Relaxed structures from a DFT study of AlH(CH3) adsorbed on Al/Sc-terminated Al3Sc(111) precovered with 4.3 N(CH3)2 per nm²

They can include metastable forms and reference structures, such as a clean host or a free molecule. Learned potentials proposed many of the starting structures, and made any amorphous part.

A slab (Al49C11H34N5Sc16), relaxed in rev-vdW-DF2 with the first 32 atoms held:
115
Lattice="11.5808 0 0 -5.7904 10.0292 0 0 0 25" pbc="T T F"
Sc 0 0 6
Al 2.895 0 6
Sc 5.79 0 6
Al 8.686 0 6
Al -1.448 2.507 6
Al 1.448 2.507 6
Al 4.343 2.507 6
Al 7.238 2.507 6
Sc -2.895 5.015 6
Al 0 5.015 6
Sc 2.895 5.015 6
Al 5.79 5.015 6
Al -4.343 7.522 6
Al -1.448 7.522 6
Al 1.448 7.522 6
Al 4.343 7.522 6
Al 1.448 0.836 8.364
Al 4.343 0.836 8.364
Al 7.238 0.836 8.364
Al 10.133 0.836 8.364
Sc 0 3.343 8.364
Al 2.895 3.343 8.364
Sc 5.79 3.343 8.364
Al 8.686 3.343 8.364
Al -1.448 5.85 8.364
Al 1.448 5.85 8.364
Al 4.343 5.85 8.364
Al 7.238 5.85 8.364
Sc -2.895 8.358 8.364
Al 0 8.358 8.364
Sc 2.895 8.358 8.364
Al 5.79 8.358 8.364
Al -0.051 1.643 10.738
Al 5.774 1.649 10.745
Sc 2.869 1.703 10.697
Al -1.444 4.191 10.716
Al 7.186 4.17 10.723
Al 2.896 6.623 10.709
Al -2.891 6.678 10.654
Al -4.372 9.231 10.712
Sc 8.665 1.74 10.844
Al 1.416 4.171 10.794
Al 4.336 4.173 10.785
Sc -0.006 6.722 10.769
Sc 5.799 6.715 10.766
Al -1.52 9.162 10.831
Al 1.441 9.237 10.754
Al 4.26 9.172 10.855
Al -4.101 7.546 12.933
Al -0.095 4.948 13.044
Sc 8.657 4.978 13.018
Al 1.69 7.477 12.974
Al 8.571 0.01 13.146
Al 2.763 0.051 13.051
Al 1.239 2.381 13.06
Al 4.457 2.376 13.06
Al 5.791 4.908 13.064
Sc -0.056 9.877 13.241
Al 4.401 7.307 13.349
Sc 5.695 9.868 13.26
Sc 2.88 4.77 13.388
Al -1.449 7.385 13.411
Al 7.137 2.508 13.668
Al -1.408 2.551 13.698
N 5.02 8.294 14.975
N -0.801 8.466 14.974
H 8.544 5.094 15.055
N 2.817 3.742 15.211
H 1.013 7.351 15.237
H 6.979 7.403 15.17
H 2.765 1.649 15.431
H 2.881 5.863 15.395
H -2.715 9.334 15.386
H 3.05 8.938 15.487
H 0.611 3.719 15.636
N 7.098 2.702 15.742
H 5.047 3.284 15.677
N -1.362 2.902 15.761
C 6.122 7.733 15.78
C 0.208 7.817 15.83
H 6.176 4.623 15.893
H -0.668 4.916 15.87
C -1.868 8.869 15.913
C 2.762 2.56 16.048
C 2.865 4.941 16.03
C 3.932 8.476 15.955
H 7.684 0.685 16.063
Al 8.594 3.838 16.129
H 9.696 0.925 16.236
H 5.94 0.991 16.222
C 5.981 3.574 16.176
C -0.34 3.902 16.153
H -0.134 1.232 16.264
C 6.944 1.407 16.43
H 5.789 6.851 16.365
H 3.62 7.51 16.397
C 10.455 1.66 16.51
H -0.247 7.023 16.457
H -2.257 7.994 16.474
H 0.676 8.548 16.517
H 6.499 8.486 16.5
H 1.854 2.536 16.683
H 3.618 2.499 16.75
H 3.774 4.994 16.665
H 1.985 5.052 16.698
H -1.485 9.597 16.654
H 4.267 9.104 16.798
H -0.187 3.878 17.247
H 5.858 3.524 17.272
H 7.051 1.512 17.527
H 10.413 1.828 17.604
C 8.537 4.53 17.982
H 7.659 5.176 18.149
H -2.157 5.14 18.22
H 8.49 3.728 18.739

A slab (Al49C11H34N5Sc16), relaxed in rev-vdW-DF2 with the first 32 atoms held:
115
Lattice="11.5808 0 0 -5.7904 10.0292 0 0 0 25" pbc="T T F"
Sc 0 0 6
Al 2.895 0 6
Sc 5.79 0 6
Al 8.686 0 6
Al -1.448 2.507 6
Al 1.448 2.507 6
Al 4.343 2.507 6
Al 7.238 2.507 6
Sc -2.895 5.015 6
Al 0 5.015 6
Sc 2.895 5.015 6
Al 5.79 5.015 6
Al -4.343 7.522 6
Al -1.448 7.522 6
Al 1.448 7.522 6
Al 4.343 7.522 6
Al 1.448 0.836 8.364
Al 4.343 0.836 8.364
Al 7.238 0.836 8.364
Al 10.133 0.836 8.364
Sc 0 3.343 8.364
Al 2.895 3.343 8.364
Sc 5.79 3.343 8.364
Al 8.686 3.343 8.364
Al -1.448 5.85 8.364
Al 1.448 5.85 8.364
Al 4.343 5.85 8.364
Al 7.238 5.85 8.364
Sc -2.895 8.358 8.364
Al 0 8.358 8.364
Sc 2.895 8.358 8.364
Al 5.79 8.358 8.364
Sc 2.848 1.72 10.74
Al 5.777 1.657 10.722
Al 4.319 4.176 10.74
Al 7.219 4.164 10.678
Al -2.934 6.73 10.721
Sc -0.056 6.747 10.687
Al 1.441 9.214 10.726
Al -0.036 1.677 10.772
Sc 8.667 1.702 10.812
Al -1.443 4.188 10.762
Al 2.91 6.672 10.775
Sc 5.774 6.681 10.784
Al -4.405 9.228 10.758
Al -1.52 9.195 10.788
Al 4.332 9.217 10.783
Al 1.437 4.216 10.861
Al 5.867 4.787 12.948
Al 1.548 7.501 12.893
Al 2.797 0.013 12.965
Al 4.51 2.426 12.998
Sc 8.645 5.008 13.039
Al -0.081 5.118 13.026
Al -4.286 7.563 13.104
Al 2.865 9.915 13.086
Al -1.397 2.634 13.236
Sc -0.033 9.871 13.194
Al 4.396 7.525 13.326
Al 1.373 2.614 13.352
Sc 2.964 5.023 13.434
Al -1.591 7.496 13.359
Sc -0.007 0.03 13.506
Al 7.211 2.383 13.602
N -0.803 8.511 14.907
N 2.149 3.483 14.976
H 8.237 5.073 15.009
N 3.909 6.577 14.988
H 3.748 2.092 15.232
H 5.685 5.413 15.195
H 0.647 6.979 15.207
H -2.461 9.821 15.299
H 0.489 4.774 15.376
H 2.451 8.074 15.372
Al 8.992 3.662 15.531
H 8.806 0.612 15.648
N 7.545 2.333 15.64
N -5.592 9.958 15.578
C 2.982 2.619 15.824
C 4.912 5.894 15.815
C -0.055 7.597 15.785
H -4.521 8.137 15.794
C -1.718 9.206 15.83
H -0.77 1.768 15.939
C 1.25 4.184 15.911
C 3.17 7.451 15.916
H 5.995 3.719 16.029
H 7.106 0.297 16.083
C 7.938 1.021 16.184
H 2.375 1.854 16.343
H -0.746 6.917 16.323
H 4.435 5.123 16.449
H 3.863 8.13 16.447
C -4.956 8.948 16.399
C -0.312 0.932 16.488
H 5.617 2.042 16.486
C 6.414 2.805 16.455
H 5.438 6.591 16.488
H 0.519 8.158 16.545
H -2.27 8.478 16.451
H -1.153 9.867 16.517
H 3.506 3.213 16.596
H 0.715 3.478 16.566
H 1.825 4.871 16.561
H 2.625 6.861 16.677
H -4.151 9.388 17.025
H 0.493 1.35 17.131
H 5.904 8.501 17.117
H 10.512 0.513 17.186
H 8.194 1.105 17.257
C -1.898 3.996 17.359
H -1.151 4.804 17.38
H 6.732 3.004 17.496
H -1.463 3.123 17.869
H 8.83 4.34 17.973

A slab (Al49C11H34N5Sc16), relaxed in rev-vdW-DF2 with the first 32 atoms held:
115
Lattice="11.5808 0 0 -5.7904 10.0292 0 0 0 25" pbc="T T F"
Sc 0 0 6
Al 2.895 0 6
Sc 5.79 0 6
Al 8.686 0 6
Al -1.448 2.507 6
Al 1.448 2.507 6
Al 4.343 2.507 6
Al 7.238 2.507 6
Sc -2.895 5.015 6
Al 0 5.015 6
Sc 2.895 5.015 6
Al 5.79 5.015 6
Al -4.343 7.522 6
Al -1.448 7.522 6
Al 1.448 7.522 6
Al 4.343 7.522 6
Al 1.448 0.836 8.364
Al 4.343 0.836 8.364
Al 7.238 0.836 8.364
Al 10.133 0.836 8.364
Sc 0 3.343 8.364
Al 2.895 3.343 8.364
Sc 5.79 3.343 8.364
Al 8.686 3.343 8.364
Al -1.448 5.85 8.364
Al 1.448 5.85 8.364
Al 4.343 5.85 8.364
Al 7.238 5.85 8.364
Sc -2.895 8.358 8.364
Al 0 8.358 8.364
Sc 2.895 8.358 8.364
Al 5.79 8.358 8.364
Sc 2.84 1.708 10.744
Sc 8.624 1.718 10.699
Al 7.157 4.168 10.725
Al 2.914 6.648 10.708
Al -2.89 6.691 10.669
Al -4.401 9.243 10.717
Al 1.438 9.246 10.728
Al 5.739 1.681 10.775
Al -1.445 4.168 10.751
Al 1.434 4.205 10.766
Al 4.314 4.188 10.801
Sc 0.012 6.714 10.786
Sc 5.789 6.707 10.767
Al -1.468 9.171 10.752
Al -0.039 1.678 10.863
Al 4.305 9.201 10.874
Al -4.144 7.554 12.942
Al 1.713 7.585 12.937
Al -2.904 9.952 12.894
Sc 8.635 5.007 12.998
Al 8.608 0.053 13.052
Al 4.37 2.454 13.124
Al 10.018 2.567 13.122
Al -0.094 4.939 13.104
Al 5.774 4.924 13.103
Sc -0.056 9.891 13.214
Al 1.308 2.539 13.311
Al -1.432 7.387 13.349
Al 4.445 7.444 13.381
Sc 2.851 4.978 13.452
Sc 5.796 10.002 13.481
Al 7.096 2.477 13.612
N 1.139 1.391 14.942
N -0.759 8.429 14.907
H 8.298 5.231 14.956
N 5.053 8.38 15.031
H 3.244 1.252 15.233
H 1.087 7.34 15.171
H 6.994 7.476 15.248
H 10.619 1.159 15.291
H -2.739 9.092 15.316
H 3.05 8.969 15.412
Al 8.93 3.774 15.494
N 2.461 4.92 15.498
N 7.36 2.614 15.648
H 0.38 4.622 15.71
C 2.326 1.436 15.812
C -0.028 1.46 15.822
H 4.491 5.373 15.84
C 0.269 7.8 15.752
C -1.854 8.724 15.848
H 8.455 0.827 15.88
H 6.119 4.296 15.898
C 6.146 7.835 15.855
C 3.943 8.644 15.963
H -0.224 2.474 16.203
H 5.313 2.739 16.223
H 6.72 0.678 16.255
C 7.603 1.341 16.335
H 2.435 2.421 16.292
C 6.26 3.299 16.335
C 1.289 4.74 16.32
C 3.582 5.109 16.397
H -0.184 7.002 16.367
H -2.15 7.811 16.405
H 0.722 8.534 16.445
H 5.809 6.98 16.473
H 3.673 7.737 16.53
H 6.535 8.607 16.549
H 2.254 0.671 16.605
H -1.543 9.484 16.59
H 0.102 0.787 16.688
H 4.211 9.422 16.701
H 1.374 3.857 16.99
H 3.79 4.197 16.999
H 1.137 5.603 17.001
H 3.381 5.917 17.132
C -1.969 3.999 17.345
H 7.816 1.504 17.409
H 6.476 3.409 17.414
H -1.14 4.714 17.438
H -1.668 3.068 17.851
H 8.768 4.418 17.925

A slab (Al48C10H30N5Sc16), relaxed in rev-vdW-DF2 with the first 32 atoms held:
109
Lattice="11.5808 0 0 -5.7904 10.0292 0 0 0 25" pbc="T T F"
Sc 0 0 6
Al 2.895 0 6
Sc 5.79 0 6
Al 8.686 0 6
Al -1.448 2.507 6
Al 1.448 2.507 6
Al 4.343 2.507 6
Al 7.238 2.507 6
Sc -2.895 5.015 6
Al 0 5.015 6
Sc 2.895 5.015 6
Al 5.79 5.015 6
Al -4.343 7.522 6
Al -1.448 7.522 6
Al 1.448 7.522 6
Al 4.343 7.522 6
Al 1.448 0.836 8.364
Al 4.343 0.836 8.364
Al 7.238 0.836 8.364
Al 10.133 0.836 8.364
Sc 0 3.343 8.364
Al 2.895 3.343 8.364
Sc 5.79 3.343 8.364
Al 8.686 3.343 8.364
Al -1.448 5.85 8.364
Al 1.448 5.85 8.364
Al 4.343 5.85 8.364
Al 7.238 5.85 8.364
Sc -2.895 8.358 8.364
Al 0 8.358 8.364
Sc 2.895 8.358 8.364
Al 5.79 8.358 8.364
Al 5.786 1.623 10.709
Sc 2.868 1.702 10.718
Al -1.469 4.201 10.679
Al 4.338 4.184 10.746
Al 7.161 4.161 10.729
Al 2.897 6.617 10.695
Al -2.906 6.691 10.666
Al -4.388 9.231 10.72
Al 1.435 9.25 10.749
Al -0.045 1.655 10.776
Sc 8.673 1.75 10.826
Al 1.4 4.142 10.804
Sc -0.001 6.715 10.784
Sc 5.781 6.712 10.787
Al -1.521 9.158 10.829
Al 4.257 9.18 10.866
Al 4.554 2.441 12.946
Al 1.711 7.532 12.943
Al 2.736 0.032 13.013
Al -0.184 4.877 12.994
Sc 8.637 4.947 12.966
Al -4.119 7.516 12.966
Al 8.557 0.061 13.134
Sc 2.88 4.833 13.21
Al 5.79 4.92 13.172
Sc -0.066 9.879 13.251
Sc 5.692 9.865 13.283
Al 1.301 2.398 13.357
Al 4.383 7.3 13.423
Al -1.455 7.365 13.402
Al -1.42 2.521 13.916
Al 7.159 2.543 13.958
N 2.346 3.35 14.802
H 1.692 5.407 14.981
N 4.993 8.394 14.98
N -0.798 8.463 14.95
H 3.615 1.69 15.193
H 1.063 7.433 15.221
H 6.947 7.524 15.251
H 3.014 9.085 15.405
H -2.704 9.355 15.363
C 1.727 4.441 15.562
C 3.028 2.445 15.74
N 6.828 2.487 15.796
N -1.193 2.704 15.763
H 0.675 4.234 15.824
C 0.186 7.764 15.802
C 6.059 7.825 15.831
H -2.352 4.467 15.874
C 3.878 8.641 15.919
C -1.857 8.889 15.891
H 7.202 0.43 15.983
H 6.287 4.517 15.961
H -0.021 0.979 16.061
H -0.261 6.873 16.288
H 2.312 1.912 16.389
H 3.727 3.01 16.377
H 5.706 6.926 16.374
H 3.544 7.694 16.395
C -1.786 3.778 16.526
H 2.311 4.668 16.471
H -2.254 8.025 16.462
C 6.97 1.304 16.612
C -0.517 1.78 16.64
C 6.42 3.622 16.591
H 0.558 8.432 16.599
H 6.389 8.567 16.583
H -1.458 9.619 16.618
H 4.188 9.328 16.723
H 5.46 3.434 17.118
H -1.018 4.383 17.063
H 6.04 1.083 17.183
H 0.267 2.286 17.247
H 9.1 3.401 17.301
H 10.373 1.304 17.368
H 7.785 1.398 17.363
H 7.153 3.877 17.385
